Simulation summary

Within RPBE//rev-vdW-DF2, the adsorbate reaction HCl* + O* ⟶ OH* + Cl* on the (0001) surface of ruthenium (remark: not checked against measurements) is found to have a reaction energy (each species adsorbed separately) of -1.12 eV.
Within optB88-vdW//r²SCAN+rVV10, the reaction HfCpCl3 → HfCl3* + C5H5* (HfCpCl3 = trichloro(cyclopentadienyl)hafnium) on pristine Cu(111) (surface cell area 0.88 nm²) (remark: not checked against measurements) is found to have a reaction energy (from the separated reactants to the adsorbed products) of -0.63 eV.
Within optB88-vdW//rev-vdW-DF2, scission of chemisorbed SiO into O and Si adatoms on Si-terminated Mo5Si3(110) (remark: not checked against measurements) is found to have a reaction energy (each species adsorbed separately) of -0.12 eV.
Within r²SCAN+rVV10, the etch step CCl4(g) → CCl3 (on 2 Pd) + Cl (on 3 Pd), where the CCl3 is held only through its Cl, with no bond from its C to the surface (CCl4 breaking its C-Cl bond) on pristine Pd(111) surface (1.05 nm² supercell) (remark: not checked against measurements; a far lower form of the product probably exists; r2SCAN+rVV10's magnetism here may be an artefact) is found to have a reaction energy (from the separated reactants to the product) of -1.34 eV.
the reaction CH3OH* → CH2OH* + H* on Si-terminated PtSi(011) (axes b < a < c) was studied in RPBE//rev-vdW-DF2 (remark: not checked against measurements), where its reaction energy (each species adsorbed separately) equals -0.59 eV.
The reaction H* + H* → H2(g) (recombinative desorption) at two neighbouring atoms of a step's edge (Si-H and Si-H) on H-saturated 4H-SiC(000-1) with single-bilayer steps (2.62 nm² supercell) was studied in ωB97M-V//r²SCAN+rVV10 (remark: not checked against measurements), where its reaction energy (to the adsorbed products, before desorption) equals 3.59 eV.
the elementary step SiClOCH(CH3)2* → SiOCH(CH3)2* + Cl* over the silicon-terminated (021) facet of C49-phase TiSi2 (axis convention a < c < b) was studied in RPBE//rev-vdW-DF2 (remark: not checked against measurements), where its reaction energy (each species adsorbed separately) equals -0.51 eV.
Within rev-vdW-DF2//r²SCAN+rVV10, the reaction In (second layer) + Si (top layer) → In (top layer) + Si (second layer) (direct exchange between the top two layers; the two bonded atoms swap places directly, with no adatom or vacancy to help) on clean Si(001)-2×1 (2.36 nm² cell) (remark: not checked against measurements; the surface rearranged as it relaxed) is found to have a reaction energy of -0.65 eV.
the reaction Mo((CH3)3CN)(N(CH3)2)* → Mo((CH3)3CN)* + N(CH3)2* on Si-terminated tetragonal MoSi2(112) was studied in r²SCAN+rVV10//rev-vdW-DF2 (remark: this method puts whole depositions too far uphill), where its reaction energy (each species adsorbed separately) equals 0.17 eV.
AlHF2* → AlF2* + H* on Al/Ir-terminated IrAl(110) was studied in rev-vdW-DF2 (remark: this method puts whole depositions too far uphill; a bond is so stretched that an adsorbate may be little more than its pieces), where its reaction energy (each species adsorbed separately) equals 0.03 eV.
cyclo[CCCH2CHCHCHCH2CH]* + O* → cyclo[CCCH2CHCHCCH2CH]* + OH* on Rh(211) was studied in rev-vdW-DF2 (remark: not checked against measurements), where its reaction energy (each species adsorbed separately) equals 0.25 eV.
the reaction RhH(a) → Rh(a) + H(a) on RhAl(110) with a mixed Al/Rh termination was studied in optB88-vdW//rev-vdW-DF2 (remark: this method puts whole depositions too far uphill), where its reaction energy (each species adsorbed separately) equals 0.02 eV.
the reaction Co(iPr-amd)* → Co* + iPr-amd* on Co/Si-terminated CoSi(100) (iPr-amd: N,N'-diisopropylacetamidinate) was studied in rev-vdW-DF2 (remark: this method puts whole depositions too far uphill), where its reaction energy (each species adsorbed separately) equals 0.37 eV.
The reaction Si-O + HF → Si-F + H-O of one molecule with one Si-O bond in a-SiO2 (normal density, bond-switching model) (one site picked for a low-lying product, d(Si–O) = 1.64 Å, ∠Si–O–Si = 143°, attacked Si bound to 4 O, leaving O to 2 Si) was studied in r²SCAN on r²SCAN+rVV10 geometries (remark: the same calculation in r2SCAN+rVV10 missed its lab check on reaction energies; the glass is a bond-switching model), where its reaction energy (from the free gas and the empty glass, negative if favourable) equals -1.15 eV.
The reaction Hf-O + HF → Hf-F + H-O of one molecule with one Hf-O bond in amorphous HfAl2O5 (lowest found in a search over such bonds) was studied in r²SCAN+rVV10 (remark: this method missed its lab check on reaction energies; a learned potential made the glass; the search is unsure in glasses with a metal; the attacked bond doesn't fully break), where its reaction energy (from the free gas and the empty glass, negative if favourable) equals -1.45 eV.
Within rev-vdW-DF2 on r²SCAN+rVV10 geometries, the reaction Si-N + H2 → Si-H + H-N of one molecule with one Si-N bond in SiBCN glass (H atomic fraction 8%, model stoichiometry Si28B24N54C8H10) (single representative site, r(Si–N) = 1.74 Å, 4 N on the attacked Si, 1 B + 2 Si on the leaving N, angles to the bond 116°/121°) (remark: the same calculation in r2SCAN+rVV10 missed its lab check on reaction energies; the glass is a bond-switching model; other bonds change too; this glass's gap and easiest reactions may be those of defects; the attacked bond doesn't fully break) is found to have a reaction energy (from the free gas and the empty glass, negative if favourable) of 1.42 eV.
The reaction Si-Si + NH3 → Si-NH2 + H-Si of one molecule with one Si-Si bond in a-Si:H supercell of composition H12Si108 (hydrogen atomic fraction 10%) (for a typical Si–Si bond of 2.37 Å, with 4 Si neighbors on the attacked atom and 4 on the leaving atom, whose other bonds make angles of 90°, 96° and 116° with this bond) was studied in r²SCAN+rVV10 (remark: this method missed its lab check on reaction energies; a learned potential made the glass; other bonds change too; some cells of the glass have a lower form), where its reaction energy (from the free gas and the empty glass, negative if favourable) equals 0.77 eV.
Within rev-vdW-DF2 on r²SCAN+rVV10 geometries, the reaction Si-CH3 + H2O → Si-OH + CH4 of one molecule with one Si-CH3 bond in hydrogenated amorphous silicon carbonitride (SiCN:H) with 39% H (modelled as Si36N22C28H54) (lowest found in a search over such bonds) (remark: the same calculation in r2SCAN+rVV10 missed its lab check on reaction energies; the glass is a bond-switching model) is found to have a reaction energy (from the free gas and the empty glass, with the by-product removed to the gas, negative if favourable) of -1.67 eV.
Within HSE06-D3(BJ)//r²SCAN+rVV10, the reaction O-H* + Ru(tmm)(CO)3 → O-Ru(CO)3(tmm·H)* (Ru(tmm)(CO)3 = tricarbonyl(trimethylenemethane)ruthenium) at a full inhibitor layer of acetic acid (bound by AcOH + OH* → C2H3O2* + H2O; 3.4 per nm²), less one molecule per cell, on amorphous WO3 with 4.1 OH per nm² (a model of tungsten's native oxide) (1.46 nm² cell) (remark: not checked against measurements; one patch of a glass that a learned potential made) is found to have a reaction energy (from the separated reactants to the adsorbed products) of -0.70 eV.
the reaction CHOH* → COH* + H* on W(110) was studied in optB88-vdW//rev-vdW-DF2 (remark: not checked against measurements), where its reaction energy (each species adsorbed separately) equals -0.83 eV.
Within HSE06-D3(BJ)//r²SCAN+rVV10, the reaction OH* + MeSO3H → O3SMe* + H2O (MeSO3H = methanesulfonic acid) on amorphous HfO2 surface with an OH density of 6.7 nm⁻² (surface cell area 1.19 nm²) (remark: not checked against measurements; one patch of a glass that a learned potential made) is found to have a reaction energy (from the separated reactants to the adsorbed products) of -2.19 eV and a reaction energy (from the separated reactants to the separated products, with the surface annealed) of -0.88 eV.
The reaction RuO4 → RuO3* + O* at a full inhibitor layer of benzotriazole (bound by benzotriazole → C6H4N3* + ½ H2; 5.0 per nm²), less one molecule per cell, on bare TiN(100) (1.78 nm² cell) was studied in optB88-vdW//r²SCAN+rVV10 (remark: not checked against measurements), where its reaction energy (from the separated reactants to the adsorbed products) equals -4.11 eV.
Within rev-vdW-DF2, the dissociation of adsorbed CHCCHCHCC into adsorbed CCCHCHCC and H on Mo(111) (remark: not checked against measurements) is found to have a reaction energy (each species adsorbed separately) of -0.22 eV.
cleavage of chlorine from surface-bound SiCl2I, with SiClI and Cl both staying adsorbed, on tetragonal WSi2(112) terminated by silicon was studied in optB88-vdW//rev-vdW-DF2 (remark: not checked against measurements), where its reaction energy (each species adsorbed separately) equals -0.39 eV.
the reaction Al(Me-amd)(C2H5)* → Al(C2H5)* + Me-amd* on Al-terminated RuAl(100) (Me-amd: N,N'-dimethylacetamidinate) was studied in optB88-vdW//rev-vdW-DF2 (remark: this method puts whole depositions too far uphill), where its reaction energy (each species adsorbed separately) equals 0.50 eV.
Within r²SCAN+rVV10//rev-vdW-DF2, the reaction Al(C2H5)2(Cp)* → Al(C2H5)2* + (Cp)* on Al-terminated θ-CuAl2(001) (remark: this method puts whole depositions too far uphill) is found to have a reaction energy (each species adsorbed separately) of -0.22 eV.
Within optB88-vdW//r²SCAN+rVV10, the reaction WF6 → WF5* + F* (opening one of the surface's Si-N bonds) on amorphous Si3N4 with 4.3 NH2 and 4.3 NH per nm² (1.16 nm² cell) (remark: not checked against measurements; its edge-sharing tetrahedra may be unusually reactive; one patch of a glass that a learned potential made; the slab has a lower form) is found to have a reaction energy (from the separated reactants to the adsorbed products) of -1.66 eV.
NH_ads → H_ads + N_ads on Mo3Si(110), Si-terminated was studied in RPBE//rev-vdW-DF2 (remark: not checked against measurements), where its reaction energy (each species adsorbed separately) equals 0.80 eV.
Within HSE06-D3(BJ)//r²SCAN+rVV10, the etch step HF(g) → F (on 1 Ti) + H (on 1 O) (HF splitting its H-F bond, starting over Ti and O) on clean TiO2-terminated (001) surface of tetragonal SrTiO3 (1.21 nm² supercell) (remark: not checked against measurements) is found to have a reaction energy (from the separated reactants to the product) of -1.97 eV.
Within optB88-vdW//rev-vdW-DF2, the reaction IrF* → Ir* + F* on Ir(211) (remark: this method puts whole depositions too far uphill) is found to have a reaction energy (each species adsorbed separately) of 0.38 eV.
the reaction CH2OH* → HCHO* + H* on Al/Co-terminated CoAl(110) was studied in RPBE//rev-vdW-DF2 (remark: not checked against measurements), where its reaction energy (each species adsorbed separately) equals -0.80 eV.
The reaction Bi (adatom) + P (top layer) → Bi (top layer) + P (adatom) (an adatom's exchange into the top layer) on bare GaP(110) surface (1.25 nm² supercell) was studied in rev-vdW-DF2//r²SCAN+rVV10 (remark: not checked against measurements), where its reaction energy equals 1.07 eV and its reaction energy (to the product, at the best site found) equals 1.02 eV.